DFT results

Calculations on the etch step (*Ge)3GeH + H2(g) → (*Ge)2GeH2 + *GeH (H2 breaking the Ge-Ge back bond) on Ge(111) with a single hydrogen atom chemisorbed on each first-layer germanium atom (1.25 nm² cell) with r2SCAN+rVV10 yield a length of the new Ge-H bond in the product (shorter of two) of 1.53 Å and a length of the new Ge-H bond in the product (longer of two) of 1.54 Å.